First-principles data

Within HSE12s, Ca₂InSn (P4/mmm) (remark: without LO-TO splitting) is found to have a maximum zone-center phonon frequency (no LO-TO splitting) of 212 cm⁻¹.

AlCTa₂ MAX phase was studied in SCAN+rVV10, where its volume equals 14.0 Å³/atom.